When the HfGe₇O₁₆ (011) surface in P2 is calculated with r2SCAN meta-GGA, the surface energy is 1.09 J/m^2.
We ran r2SCAN meta-GGA on MgTiN₂ in Pnma and found that its crystal density is 3.64 g cm⁻³, its energy relative to the most stable decomposition products is 36 meV per atom and its cohesion energy is 5.52 eV per atom.